rhombohedral AgZrS₂ [R3m, no. 160] by PET-OMat-S (machine-learned potential) -> volume 19.6 Å³ per atom
trigonal Zn₂SSe [P3m1, no. 156] by HSE -> calculated smallest direct gap 2.747 eV
monoclinic InGaAlN₃ [Cm, no. 8], (010) plane strained biaxially by -2.4% by GGA-PBE -> lattice constant a 11.94 Å, lattice constant b 3.354 Å, lattice constant c 7.666 Å, density 5.685 g/cm³, mean distance to the nearest neighbour 1.937 Å, shortest distance from Al to its first shell of neighbours 1.840 Å
monoclinic Ag₄PdNiSn₂ [Pm, no. 6] by GGA-PBE (remark: doubtful: it includes the strain energy of another functional's geometry) -> formation energy -0.03 eV per atom
MnP-type FeP [Pnma], -3% biaxial strain in the (010) plane, other dimensions held by PET-OMat-S (machine-learned potential) -> energy relative to the unstrained cell 35.04 meV/atom, mean in-plane stress, positive in tension -17.28 GPa
trigonal Mg₃O₂Se [P-3m1, no. 164], constrained to the Mg₃O₂S lattice by GGA-PBE (remark: doubtful: differences from other cells or methods may come from unequal k-meshes, smearings or other settings) -> shear modulus (Hill average) 68.78 GPa, Young's modulus (Hill average) 176.4 GPa, elastic constant C11 217.4 GPa, elastic constant C12 104.2 GPa, elastic constant C13 84.48 GPa, elastic constant C33 234.1 GPa
TaNbSb2O10 [Pm], +1.2% biaxial strain in the (001) plane by GGA-PBEsol -> lattice constant a 6.832 Å, lattice constant b 3.869 Å, lattice constant c 7.724 Å, density 5.776 g/cm³, mean distance to the nearest neighbour 1.940 Å, shortest distance from Nb to its first shell of neighbours 1.861 Å
Pb2ZrTiO6 [Amm2] by r²SCAN -> volume 13.6 Å³ per atom
rutile-type ZrO2 [P42/mnm], +2.4% biaxial strain in the (001) plane by HSE -> calculated band gap 5.14 eV [measured: unstrained ZrO2 (phase not stated): band gap = 5.6 eV]
modified-fluorite ruthenium(IV) oxide by GGA-PBE (remark: doubtful: it includes the strain energy of another functional's geometry) -> energy relative to the rutile structure 75.80 meV/atom
trigonal AuBi [P3m1, no. 156] by GGA-PBE -> formation energy 0.09 eV per atom
HfZrTi2O8 [C222], -0.75% biaxial strain in the (001) plane by PET-OMat-S (machine-learned potential) -> volume 13.0 Å³ per atom